Computed values

Crystal; Symmetry; Method; Bulk modulus [GPa]
Mn4FeGa; Amm2; DFT-r2SCAN; 93
Ca4MnO5; I4/m; r2SCAN+U; 123
Co2P-type MnFeP; -; DFT-r2SCAN; 188
ZnBe3Te4; R3m; DFT-r2SCAN; 56
Li2CdSnTe4; I-4; DFT-r2SCAN; 25
Ti5Mo3; Pmm2; DFT-r2SCAN; 150
Cd5TeSe4; P3m1; r2SCAN+rVV10; 51
In2TeS4; I4/m; DFT-r2SCAN; 21